crystal  system  theory  remark  result
Rh(acac)3 adsorbed on Rh(111) precovered with 23.5 B per nm²  1.57 nm² cell, acac: acetylacetonate  optB88-vdW//rev-vdW-DF2  the same calculation in rev-vdW-DF2 missed its lab check on clean surfaces; the surface itself rearranges; the layer has a lower arrangement that the search missed; the search may have missed a lower arrangement of the layer  E_ad (negative = bound) -1.75 eV; change in E_ads with respect to the pristine surface (positive = less strongly bound) 0.77 eV
HexSH adsorbed on α-cristobalite SiO2(101) with 2.4 OSiMe3 and 2.4 OH per nm²  coverage 0.61 per nm², intact  HSE06-D3//r2SCAN+rVV10  not checked against measurements; one of several forms of this termination  energy of adsorption, negative when adsorption is favorable -0.68 eV
SiI2(CH3)2/Cu(111)  -  optB88-vdW//rev-vdW-DF2  the same calculation in rev-vdW-DF2 missed its lab check  E_ad (negative = bound) -0.85 eV; E_form using CH4, SiH4, HI and H2 gases as references -2.03 eV
SiCl3I surface species on C54-TiSi2(131) with Si and Ti in the outermost layer (axis lengths a < b < c)  -  r2SCAN+rVV10//rev-vdW-DF2  the same calculation in rev-vdW-DF2 missed its lab check; an adsorbate has partly split; some starts fell apart, so it may be short-lived  E_ad (negative = bound) -2.11 eV; E_form using HCl, SiH4, HI and H2 gases as references -5.25 eV
NEt3 adsorbed on amorphous HfO2 with 6.7 OH per nm²  coverage 0.84 per nm², intact  rev-vdW-DF2//r2SCAN+rVV10  not checked against measurements; one small patch, and a learned potential made the glass  energy of adsorption, negative when adsorption is favorable -0.85 eV
N2H4 adsorbed on Si0.5Ge0.5(100)-(2×1), with one H on each dimer atom  coverage 0.82 per nm², intact  r2SCAN+rVV10  not checked against measurements; one random arrangement of the alloy  energy of adsorption, negative when adsorption is favorable -0.34 eV
HCl adsorbate on a clean NiAl(110) substrate  coverage 1.08 per nm², intact  rev-vdW-DF2  the same calculation in r2SCAN+rVV10 missed its lab check  energy of adsorption, negative when adsorption is favorable -0.23 eV
Al(CH3CH(CH2)CH3)3 adsorbed on Al-terminated θ-CuAl2(001) precovered with 1.1 acac per nm²  1.83 nm² cell, acac: acetylacetonate  RPBE//rev-vdW-DF2  the same calculation in rev-vdW-DF2 missed its lab check on clean surfaces; the surface itself rearranges  E_ad (negative = bound) 0.72 eV
MeSH adsorbed on β-Si3N4(0001) with 6.0 NH2 and 6.0 NH per nm²  coverage 0.67 per nm², intact  r2SCAN+rVV10  not checked against measurements  energy of adsorption, negative when adsorption is favorable -0.36 eV
NHNH/Ir(211)  -  RPBE//rev-vdW-DF2  the same calculation in rev-vdW-DF2 missed its lab check  E_ad (negative = bound) -2.32 eV; E_form using NH3 gas and H2 gas as references 0.93 eV
Br2 adsorbed on the hydroxylated (0001) surface of α-Al2O3, with 15.3 bridging OH groups per nm²  coverage 0.73 per nm², intact  ωB97M-V//r2SCAN+rVV10  not checked against measurements  energy of adsorption, negative when adsorption is favorable -0.53 eV
Al(N(CH3)2)F2 adsorbed on Al-terminated Al3Ta(110)  -  r2SCAN+rVV10//rev-vdW-DF2  the same calculation in rev-vdW-DF2 missed its lab check  E_ad (negative = bound) -3.03 eV; formation energy w.r.t. Al(s) + CH4(g) + NH3(g) + HF(g) + H2(g) -3.82 eV